crystal, space group, system, method, remark, result
ordered PdSe₀.₅S₁.₅, #4, "(1 0 0) facet, 5.8 Å film", DFT-HSE06, -, calculated bandgap 1.65 eV
Pb₃Se₂Te, #10, "neutral V_{Se} center (site 3 of 3), 24-atom cell", DFT-r2SCAN, -, calculated largest gap near E_F 0.526 eV; calculated energy gap between occupied and unoccupied states 0.000 eV
Cu₅Pt₇, #12, "(0 1 0) facet, 4.0 Å film", DFT-HSE06, -, calculated bandgap 0.00 eV
GaRh₅Y₆, #71, "(0 0 1) facet, 14.5 Å film", HISS, -, E_vac − E_F 3.39 eV
GaMo₄GeC₂, #187, "(11-20) facet, 7.7 Å film", DFT-r2SCAN, -, average DOS within approximately ±0.2 eV of the Fermi level 0.553 states/eV per atom
TaRu, -, "(010) film, about 10 Å thick, with Cu for the outermost Ru", DFT-PBEsol, -, average nearest-neighbor distance ⟨d_NN⟩ 2.669 angstrom; vertical distance between the top and bottom atoms 9.833 angstrom; substituent–host nearest-neighbor distance in the film 2.677 angstrom
ordered Sc₀.₆₂₅In₀.₂₅Ga₀.₁₂₅N, #8, -, DFT-r2SCAN, -, lattice constant a 20.71 angstrom; b-axis lattice constant 3.205 angstrom; cell length c 5.547 angstrom
Zr₄CN₃, #123, "(1 1 0) facet, 4.6 Å film", DFT-r2SCAN, -, average nearest-neighbor distance ⟨d_NN⟩ 2.216 angstrom; film thickness (nucleus to nucleus) 2.430 angstrom; shortest interatomic contact 2.162 angstrom
Ba3Ga2Si4, C2/m, "Sn substituting for Ga, 1 in 6", BEEF-vdW, doubtful: it includes the strain energy of another functional's geometry, ΔE_sub 0.46 eV
TaHf₂Ge₆, #21, "(0 0 1) facet, 6.9 Å film", DFT-PBEsol, -, surface energy 1.79 J m⁻²
Mg4IrRh3, R-3m, "(10-10) surface, 5.0 Å film", DFT-PBEsol, -, average DOS within approximately ±0.2 eV of the Fermi level 1.061 states/eV per atom
Pd₃ScMg₂, #123, "neutral Hᵢ center, 24-atom cell", DFT-HSE06, -, average DOS within approximately ±0.4 eV of the Fermi level 0.359 states/eV per atom
GeSiCSn, Pm, "neutral Sn vacancy (site 2 of 2), 32-atom cell", DFT-r2SCAN, -, maximum atomic displacement in the host lattice 0.557 angstrom
Zn₆Au₂Pd, #12, "(1 0 0) facet, 4.2 Å film", PET-MAD-S 1.6 (machine-learned potential), -, surface energy 1.14 J m⁻²
Gd₇O₁₂, #148, -, DFT-r2SCAN, -, maximum site-projected spin moment 6.881 μB
Sn₄SiCGe₄, #1, -, DFT-r2SCAN, -, crystal density 5.591 g/cm3; average nearest-neighbor distance ⟨d_NN⟩ 2.307 angstrom; lattice constant a 5.786 angstrom; b-axis lattice constant 6.989 angstrom; cell length c 7.067 angstrom; mean nearest-neighbour (NN) separation for silicon 1.900 angstrom